Simulation summary

| crystal | space group | method | result |
|---|---|---|---|
| Sc-V-Ru compound ScVRu₂ | Fm3̄m | r²SCAN | volume 14.6 Å³ per atom |
| Ni2Pd4P3 | Amm2 | r²SCAN | DOS at the Fermi level 0.54 per eV per atom |
| Mn₃Si₂Te₆ | P3̄1c | r²SCAN+rVV10 | VBM offset between the two spin channels 0.59 eV; absolute difference between majority- and minority-spin CBM energies 0.16 eV |
| strontium palladium oxide Sr₇Pd₄O₁₅ | Pc | r²SCAN | effective mass of holes in the c direction 2.9 m_e; mh* normal to the bc plane 34 m_e |
| CrLa₂O₇Sb | Imma | r²SCAN+U | magnetic Curie temperature 12 K; T_ord (mean field) 27 K; paramagnetic Curie temperature θp 27 K; magnon bandwidth W 9.5 meV; Dsw 9.4 meV Å²; exchange stiffness parameter 0.08 pJ/m |
| Ta2Nb2Rh | I4/mmm | r²SCAN | plasma frequency ωp 4.79 eV; √⟨v_F²⟩ 4.98 ×10⁵ m/s; product of electrical resistivity ρ and carrier mean free path λ 11.9 ×10⁻¹⁶ Ω m²; lowest Drude plasma frequency 3.82 eV; largest principal plasma frequency 5.21 eV; ρ × λ (best axis) 9.94 ×10⁻¹⁶ Ω m² |
| potassium neptunium fluoride K₅Np₂F₁₂ | P1̄ | r²SCAN+U | 2p orbital population per F atom (occupied states) 5.6; band center ε_2p − EF of occupied F states -5.33 eV |
| Ca(HSeO₃)₂·H₂O | P1̄ | r²SCAN | H–O nearest-neighbor distance 0.98 Å; Se–O nearest-neighbor distance 1.67 Å; Ca–O nearest-neighbor distance 2.39 Å |
| ZrCo2RuB | P4/mmm | r²SCAN | R(450 nm) 55 %; R(550 nm) 54 %; R(633 nm) 51 %; R(650 nm) 51 % |
| Cl₆Cs₂GeLi₂ | C2/m | r²SCAN+rVV10 | 5p orbital population per Cs atom (occupied states) 6.0; centre of gravity of the occupied Cs 5p states with respect to the top of the valence band -7.15 eV; 4s orbital population per Ge atom (occupied states) 2.0; centre of gravity of the occupied Ge 4s states with respect to the top of the valence band -5.50 eV; 4p orbital population per Ge atom (occupied states) 1.5; 3p orbital population per Cl atom (occupied states) 5.7 |
| Br₄Cl₂Rb₂U | C2/m | HSE | calculated bandgap 3.00 eV |
| YCu3S3 | R-3 | r²SCAN | 4d orbital population per Y atom (occupied states) 2.0; 3d orbital population per Cu atom (occupied states) 9.7; centre of gravity of the occupied Cu 3d states with respect to the top of the valence band -2.33 eV; 3p orbital population per S atom (occupied states) 4.9; centre of gravity of the occupied S 3p states with respect to the top of the valence band -4.34 eV |
| radium magnesium fluoride Ra₂MgF₆ | I4/mmm | r²SCAN | electron DOS mass mde 0.42 m_e; effective DOS Nc (T = 300 K) 6.9e+18 cm^-3; energy separation to the next conduction band 0.71 eV; mh* 4.4 m_e; mh* (DOS) 18 m_e; hole effective density of states (Nv) at room temperature 2e+21 cm^-3 |
| francium calcium chloride Fr₂CaCl₄ | I4/mmm | r²SCAN+rVV10 shifted to the HSE06 gap | photon energy hν at the 1 per micron onset of direct absorption 6.25 eV; calculated onset–gap separation (E_onset − E_gap) 0.10 eV; photon energy hν at the 10 per micron onset of direct absorption 7.10 eV; 589 nm absorption coefficient due to k-conserving transitions 0.00 per μm; theoretical maximum power conversion efficiency of a 0.5 μm thick solar cell from direct absorption 0.0 % |
| ClI₂Rh | C2/m | r²SCAN+rVV10 | hole effective mass along [010] 1.6 m_e; mh* (12° from c) 2.4 m_e; effective hole mass along a direction tilted 12° from the normal to the b–c plane 3.1 m_e |
| CaYCuAs2 | P63mc | r²SCAN | G 48.4 GPa; modulus of elasticity in tension 119 GPa; negative ratio of transverse to axial strain 0.23; density 5.19 g/cm³; incompressibility K 71.0 GPa; AU 0.13 |
| ClMoO₄Yb | P1̄ | HSE | calculated direct band gap 3.58 eV |
| Sr2CuSbS5 | Cmc21 | r²SCAN | incompressibility K 44.5 GPa |
| Cs₂Lu₂SSb₂ | I4/mmm | HSE | calculated fundamental gap including spin–orbit effects 0.00 eV |
| La-Co-Al compound La₃Co₂Al₃ | C2/m | r²SCAN | bulk elastic modulus 64 GPa |
| KLaSe2 | P63/mmc | r²SCAN+rVV10 shifted to the HSE06 gap | photon energy hν at the 1 per micron onset of direct absorption 3.33 eV; calculated onset–gap separation (E_onset − E_gap) 0.38 eV; photon energy hν at the 10 per micron onset of direct absorption 3.47 eV; 589 nm absorption coefficient due to k-conserving transitions 0.00 per μm; theoretical maximum power conversion efficiency of a 0.5 μm thick solar cell from direct absorption 1.8 % |
| Mg-Zr-Ru-Pt compound MgZrRuPt | F4̄3m | r²SCAN | ε″ (interband, 0.5 eV) 90; ε″ (interband, 0.75 eV) 71; ε″ (interband, 1 eV) 58; ε″ (interband, 1.25 eV) 41; ε″ (interband, 1.5 eV) 24; ε″ (interband, 2 eV) 17 |
| AuCl₆Cs₂I | I4/mmm | r²SCAN+rVV10 | 5p orbital population per Cs atom (occupied states) 6.0; centre of gravity of the occupied Cs 5p states with respect to the top of the valence band -8.32 eV; 5d orbital population per Au atom (occupied states) 9.4; centre of gravity of the occupied Au 5d states with respect to the top of the valence band -3.49 eV; 5p orbital population per I atom (occupied states) 4.2; 3p orbital population per Cl atom (occupied states) 5.5 |
| cesium mercury bromide Cs₆HgBr₅ | C2/m | HSE | maximum absolute site-projected moment within Hg spheres 0.25 Bohr magnetons |
| Sc-Pd-Pt compound Sc₄PdPt₅ | C2/m | r²SCAN | Sc–Pt nearest-neighbor distance 2.69 Å; Pd–Pt nearest-neighbor distance 2.70 Å |
| ClO₂Rb₅ | I4/mcm | r²SCAN+rVV10 shifted to the HSE06 gap | RI at 589 nm (polarization ⊥ c) 1.85; refractive index nc at 589 nm 1.92 |
| GeO₅Sr₃ | I4/mcm | r²SCAN | C11 142 GPa; C12 42.1 GPa; C13 68.1 GPa; C33 161 GPa; C44 67.1 GPa; C66 48.9 GPa |
| LaYCo2Ge2C | Cm | r²SCAN | 5d orbital population per La atom (occupied states) 2.3; 4f orbital population per La atom (occupied states) 0.2; band center ε_4f − EF of occupied La states -2.13 eV; 4d orbital population per Y atom (occupied states) 2.0; 3d orbital population per Co atom (occupied states) 7.8; band center ε_3d − EF of occupied Co states -2.43 eV |
| Y4PtAsSe2 | P2/m | r²SCAN | calculated bandgap 0.00 eV |
| copper selenide Cu₂Se | P42₁2 | r²SCAN | 3d orbital population per Cu atom (occupied states) 9.7; band center ε_3d − EF of occupied Cu states -2.47 eV; 4p orbital population per Se atom (occupied states) 4.7; band center ε_4p − EF of occupied Se states -3.62 eV |
| Ca-La-Y-Fe compound CaLaY₂Fe | P4/mmm | r²SCAN | magnetization M 0.00 Bohr magnetons per atom |
| Hf-Ta-Mo compound HfTaMo | Imma | r²SCAN | bare Drude plasma energy 4.49 eV; minimum principal-axis bare plasma energy ħω_p,min 4.11 eV; lowest volume plasmon energy Ep 20.58 eV; percentage of solar radiation absorbed by an opaque slab 38 %; visible transmittance T_vis at a film thickness of 10 nm 12 %; hyperbolic spectral bandwidth Δ(ħω) 0.00 eV |